Computed values

clean Cu(111) surface after uptake of 13.7 S atoms/nm², removal of one surface atom as Cu(g), 0.66 nm² slab cell by rev-vdW-DF2//r2SCAN+rVV10 (remark: not checked against measurements; a rebuilt layer, which a real surface needn't reach; an upper bound) => energy of removal at the most favourable site found, using surface ligands where any are needed 3.75 eV
β-Ga2O3(010) prehydroxylated to 5.8 terminal and 5.8 bridging OH per nm² and then covered with 1.5 adsorbed HF per nm², removal of one surface atom as H2O(g), 1.37 nm² slab cell by HSE06//r2SCAN+rVV10 (remark: not checked against measurements; an upper bound) => energy of removal at the most favourable site found, using surface ligands where any are needed 0.74 eV